When a surface Hf atom (bonded to 6 O, and to Cl of the adsorbate; 1.8 Å below the adsorbate-free surface's top heavy atom; one of 3 alike) beside the adsorbed product of the step O-H* + MoCl5 → O-MoCl4* + HCl on hydroxylated m-HfO2(-111) with terminal and bridging OH coverages of 2.3 and 2.3 nm⁻² (areal coverage of 0.76 per square nanometer) is calculated with r²SCAN ΔSCF on r²SCAN+rVV10 geometries (remark: its lab check passed, but had no case like this; the product may have lower forms; less sure for a transition metal in a compound), the core-level Hf 4f7/2 binding-energy shift (relative to the substrate's own line) is 0.26 eV, the initial-state part of the Hf 4f7/2 shift (relative to the substrate's own line) is 0.26 eV and the final-state (screening) part of the Hf 4f7/2 shift (relative to the substrate's own line) is 0.00 eV.